Calculated properties

Compound & Case & Method & Remark & Quadrupole coupling C_Q of ¹⁷O [MHz] \\
\hline
amorphous form of InGaZnO$_{4}$ & O atom (bonded to 3 In and 1 Ga; 2.67 Å from the defect) at an O vacancy (charge +2; the missing O was bonded to 3 In and 1 Ga; nearest metals Ga at 2.1 Å, In at 2.3 Å, In at 2.4 Å, In at 2.5 Å and Zn at 3.1 Å) & LAK on r²SCAN geometries & such values missed their lab check; a learned potential made the glass; includes a lasting rearrangement of the glass & 2.33 \\